DFT results

When the complex formed by a nitrogen substitutional on oxygen and a native zinc interstitial (N_{O}–Zn_{i}) in ZnO (zinc(II) oxide) (charge +2, spin 1/2, about C1 symmetry, nucleus: Zn with 3 O at 1.88 to 2.04 Å, 1 N at 2.04 Å and 1 Zn at 2.51 Å, 2.04 Å from the atom with the most spin) is calculated with PBEsol on HSE06 geometries (remark: the isotropic part lacks core polarization), the ⁶⁷Zn isotropic hyperfine interaction A_iso is -11.7 MHz and the axial component (A∥ − A_iso)/2 of the ⁶⁷Zn hyperfine tensor is 1.91 MHz.